Calculated properties

PBEsol on r2SCAN+rVV10 geometries predicts that O in place of N at the 180° domain wall on (21-30) in wurtzite AlN (an IDB* with a kink every 2½ cells, whose step moves those kinks, at +4% biaxial strain across the polar axis, charge +1, one defect per 83 Å² of wall) (remark: not checked against measurements; uncorrected for its images' field, which can attract the wall) has an activation energy of the single wall step that crosses the defect, taken in the easier direction of 0.446 eV, an activation energy for the domain wall to step through the defect (harder direction) of 0.446 eV, a largest overall uphill energy for the domain wall to get past the defect, easier of the two directions of 0.678 eV and an overall energy barrier for the domain wall to pass the defect, harder direction of 0.714 eV.
r2SCAN+rVV10 predicts that wurtzite ZnO, 180° DW, (11-20) wall plane, V_O at the wall (the armchair inversion boundary, charge +2, one defect per 116 Å² of wall, wall moving held flat) (remark: not checked against measurements; uncorrected for its images' field, which can attract the wall) has an activation energy of the single wall step that crosses the defect, taken in the easier direction of 0.687 eV, an activation energy for the domain wall to step through the defect (harder direction) of 0.687 eV, a largest overall uphill energy for the domain wall to get past the defect, easier of the two directions of 1.174 eV and an overall energy barrier for the domain wall to pass the defect, harder direction of 1.175 eV.
PBEsol on r2SCAN+rVV10 geometries gives Y in place of Hf paired with a vacancy of O at the 180° domain wall on (110) in polar orthorhombic (Pca21) HfO2 (with the tetragonal pattern reversed and the polar layers in register, charge +1, defect at (0, 0, 0) and (0.25, -0.25, 0.25) of the non-polar parent's cell, 3-fold O site, one defect per 73 Å² of wall, wall moving with oxygen crossing the cation plane) (remark: not checked against measurements; depends on the cell's width; an upper bound; uncorrected for its images' field, which can attract the wall) an activation energy of the single wall step that crosses the defect, taken in the easier direction of 0.189 eV, an activation energy for the domain wall to step through the defect (harder direction) of 1.109 eV, a largest overall uphill energy for the domain wall to get past the defect, easier of the two directions of 1.277 eV and an overall energy barrier for the domain wall to pass the defect, harder direction of 1.278 eV.
PBEsol on r2SCAN+rVV10 geometries gives Al in place of Hf at the 180° domain wall on (010) in polar orthorhombic (Pca21) HfO2 (with the tetragonal pattern reversed and the polar layers in register, which is locally Pbca, charge -1, defect at (0, 0, 0) of the non-polar parent's cell, one defect per 53 Å² of wall, wall moving with oxygen crossing the cation plane) (remark: not checked against measurements; uncorrected for its images' field, which can attract the wall) an activation energy of the single wall step that crosses the defect, taken in the easier direction of 0.668 eV, an activation energy for the domain wall to step through the defect (harder direction) of 0.861 eV, a largest overall uphill energy for the domain wall to get past the defect, easier of the two directions of 1.014 eV and an overall energy barrier for the domain wall to pass the defect, harder direction of 1.018 eV.
r2SCAN on r2SCAN+rVV10 geometries predicts that K_Pb at the 180° domain wall parallel to (100) in the tetragonal phase of PbTiO3 (with a and b clamped to SrTiO3, charge -1, defect at (0, 0, 0) of the non-polar parent's cell, one defect per 65 Å² of wall, wall moving held flat) (remark: not checked against measurements; uncorrected for its images' field, which can attract the wall) has an activation energy of the single wall step that crosses the defect, taken in the easier direction of 0.252 eV, an activation energy for the domain wall to step through the defect (harder direction) of 0.400 eV, a largest overall uphill energy for the domain wall to get past the defect, easier of the two directions of 0.509 eV and an overall energy barrier for the domain wall to pass the defect, harder direction of 0.510 eV.
HSE06 on r2SCAN+rVV10 geometries predicts that B in place of Al at the 180° domain wall on (10-10) in wurtzite AlN (the zigzag inversion boundary IDB*, at +2% biaxial strain across the polar axis, charge 0, one defect per 93 Å² of wall, wall moving held flat) (remark: not checked against measurements) has an activation energy of the single wall step that crosses the defect, taken in the easier direction of 2.343 eV, an activation energy for the domain wall to step through the defect (harder direction) of 2.361 eV, a largest overall uphill energy for the domain wall to get past the defect, easier of the two directions of 2.584 eV, an overall energy barrier for the domain wall to pass the defect, harder direction of 2.584 eV and a ΔE‡ for motion of the undefected domain wall, same area of wall of 2.491 eV.
HSE06 on r2SCAN+rVV10 geometries gives substitutional Zr on the Nb site at the 180° (11-20) domain wall of LiNbO3 (R3c) (the Y wall, charge -1, defect at (0.5, 0.5, 0.5) of the non-polar parent's rhombohedral cell, one defect per 82 Å² of wall) (remark: not checked against measurements; uncorrected for its images' field, which can attract the wall) an activation energy of the single wall step that crosses the defect, taken in the easier direction of 0.102 eV, an activation energy for the domain wall to step through the defect (harder direction) of 0.103 eV, a largest overall uphill energy for the domain wall to get past the defect, easier of the two directions of 0.328 eV and an overall energy barrier for the domain wall to pass the defect, harder direction of 0.330 eV.
HSE06 on r2SCAN+rVV10 geometries predicts that a proton bound to O at the 180° domain wall on (11-20) in wurtzite ZnO (the armchair inversion boundary, charge +1, one defect per 116 Å² of wall, wall moving held flat) (remark: not checked against measurements; the defect partly reverses its neighbours; uncorrected for its images' field, which can attract the wall) has an activation energy of the single wall step that crosses the defect, taken in the easier direction of 0.857 eV, an activation energy for the domain wall to step through the defect (harder direction) of 0.858 eV, a largest overall uphill energy for the domain wall to get past the defect, easier of the two directions of 1.271 eV and an overall energy barrier for the domain wall to pass the defect, harder direction of 1.271 eV.
r2SCAN on r2SCAN+rVV10 geometries gives substitutional Sn on the Nb site at the 180° (11-20) domain wall of LiNbO3 (R3c) (the Y wall, charge -1, defect at (0.5, 0.5, 0.5) of the non-polar parent's rhombohedral cell, one defect per 82 Å² of wall) (remark: not checked against measurements; uncorrected for its images' field, which can attract the wall) an activation energy of the single wall step that crosses the defect, taken in the easier direction of 0.125 eV, an activation energy for the domain wall to step through the defect (harder direction) of 0.126 eV, a largest overall uphill energy for the domain wall to get past the defect, easier of the two directions of 0.381 eV and an overall energy barrier for the domain wall to pass the defect, harder direction of 0.384 eV.
PBEsol on r2SCAN+rVV10 geometries gives an interstitial Li at the 180° domain wall on (010) in polar orthorhombic (Pca21) Hf0.5Zr0.5O2 (with the tetragonal pattern reversed and the polar layers in register, which is locally Pbca, cations ordered in planes that alternate along c, charge +1, defect at (0, 0, 0.5) of the non-polar parent's cell, one defect per 53 Å² of wall, wall moving with oxygen crossing the cation plane) (remark: not checked against measurements; uncorrected for its images' field, which can attract the wall) an activation energy of the single wall step that crosses the defect, taken in the easier direction of 0.749 eV, an activation energy for the domain wall to step through the defect (harder direction) of 0.775 eV, a largest overall uphill energy for the domain wall to get past the defect, easier of the two directions of 0.873 eV and an overall energy barrier for the domain wall to pass the defect, harder direction of 0.873 eV.
LDA on r2SCAN+rVV10 geometries predicts that a proton bound to O at the 180° domain wall on (100) in tetragonal PbTiO3 (with a and b clamped to SrTiO3, charge +1, defect at (0.5, 0.5, 0) of the non-polar parent's cell, one defect per 65 Å² of wall, wall moving held flat) (remark: not checked against measurements; the path didn't fully converge; the true top may be higher; uncorrected for its images' field, which can attract the wall; may not be converged with the cell's length) has an activation energy of the single wall step that crosses the defect, taken in the easier direction of 0.188 eV, an activation energy for the domain wall to step through the defect (harder direction) of 0.189 eV, a largest overall uphill energy for the domain wall to get past the defect, easier of the two directions of 0.533 eV and an overall energy barrier for the domain wall to pass the defect, harder direction of 0.535 eV.
LDA on r2SCAN+rVV10 geometries predicts that paired Y_Hf and V_O at the 180° DW on (010) in o-Hf0.5Zr0.5O2 (Pca2_1) (with the tetragonal pattern reversed and the polar layers in register, which is locally Pbca, cations ordered in planes that alternate along c, charge +1, defect at (0, 0, 0) and (0.25, -0.25, 0.25) of the non-polar parent's cell, 3-fold O site, one defect per 53 Å² of wall, wall moving with oxygen crossing the cation plane) (remark: not checked against measurements; uncorrected for its images' field, which can attract the wall) has an activation energy of the single wall step that crosses the defect, taken in the easier direction of 0.925 eV, an activation energy for the domain wall to step through the defect (harder direction) of 1.040 eV, a largest overall uphill energy for the domain wall to get past the defect, easier of the two directions of 1.009 eV and an overall energy barrier for the domain wall to pass the defect, harder direction of 1.040 eV.